Q: What does LAK ΔSCF on r²SCAN geometries give for an O atom (neighbours Zn at 1.91 Å (which has 4 O), Zn at 1.98 Å (4 O), In at 2.20 Å (5 O), In at 2.39 Å (6 O); 2.67 Å from the defect) at an O vacancy (charge +2; the missing O was bonded to 3 In and 1 Zn; nearest metals In at 2.2 Å, In at 2.6 Å, Zn at 2.7 Å, In at 2.7 Å and In at 3.3 Å) in amorphous In-Ga-Zn oxide (In:Ga:Zn = 2:1:1) (remark: not checked against measurements; a learned potential made the glass; includes a lasting rearrangement of the glass; without the cell's charged background, about 0.2 eV higher per unit of positive charge)?
A: The core-level O 1s binding-energy shift (relative to its element's mean in the defect-free film) is 0.31 eV.

Task: estimate the HSE06 ΔSCF on r²SCAN geometries result for an O atom (of a hydroxyl; neighbours Ga at 1.90 Å (which has 4 O), Ga at 1.93 Å (5 O); H at 0.996 Å; 1.0 Å from the defect) at an O vacancy holding two H (charge +2; as one H on metal and a hydroxyl; the missing O was bonded to 2 Ga and 2 Zn; nearest metals Ga at 1.8 Å, Zn at 2.2 Å, Ga at 2.3 Å, Zn at 2.5 Å and Ga at 3.2 Å) in gallium zinc oxide (amorphous, 5 Ga per 1 Zn) (remark: a learned potential made the glass; without the cell's charged background, about 0.2 eV higher per unit of positive charge).
Answer: core-level O 1s binding-energy shift (relative to its element's mean in the defect-free film) 0.99 eV

Q: What does r²SCAN ΔSCF give for a C-on-O substitution adjacent to H in an interstitial position in m-zirconia (charge -1, on the O site with 4 Zr at 2.15 to 2.27 Å, atom: O with 4 Zr at 2.11 to 2.34 Å, 2.7 Å from the defect) (remark: such values missed their lab check)?
A: The core-level O 1s binding-energy shift (relative to the same site in the perfect crystal) is -0.33 eV, the core-level O 1s binding-energy shift (relative to the mean over O's sites in the perfect crystal) is -0.10 eV, the initial-state part of the O 1s shift (relative to the same site in the perfect crystal) is -0.27 eV and the final-state (screening) part of the O 1s shift (relative to the same site in the perfect crystal) is -0.06 eV.

Q: What does PBEsol ΔSCF on r²SCAN geometries give for a Te-on-O substitution in baddeleyite-type hafnium oxide (charge 0, on the O site with 3 Hf at 2.04 to 2.14 Å, atom: O with 3 Hf at 2.03 to 2.38 Å, 2.8 Å from the defect) (remark: such values missed their lab check)?
A: The core-level O 1s binding-energy shift (relative to the same site in the perfect crystal) is -0.53 eV and the core-level O 1s binding-energy shift (relative to the mean over O's sites in the perfect crystal) is -0.77 eV.